{"formula": "cubic titanium monoaluminide", "sg": "Fd-3m", "xc": "HSE06", "remark": "doubtful; without LO-TO splitting", "highest-frequency Γ mode without LO–TO splitting [cm⁻¹]": 297}
{"formula": "trigonal MgCd2SeTe2", "sg": "P3m1", "xc": "PET-OMAD-S (machine-learned potential)", "E_form [eV per atom]": -0.62}